First-principles data

TaSi2 (tantalum disilicide) [P6_222], Co_Si center; DFT (PBEsol) (remark: not checked against measurements; it's magnetic in only some functionals); formation energy relative to that of Co's most stable site (extreme Ta-rich limit, where a native defect costs no energy) 0.00 eV; formation energy relative to that of Co's most stable site (extreme Si-rich limit, where a native defect costs no energy) 3.24 eV; formation energy relative to that of Co's most stable site (chemical potentials midway between their two extremes) 0.13 eV
VSi2 (vanadium disilicide) [P6_222], Co_V center; DFT (r2SCAN) (remark: not checked against measurements); formation energy relative to that of Co's most stable site (extreme V-rich limit, where a native defect costs no energy) 1.24 eV; formation energy relative to that of Co's most stable site (extreme Si-rich limit, where a native defect costs no energy) 0.00 eV; formation energy relative to that of Co's most stable site (chemical potentials midway between their two extremes) 0.00 eV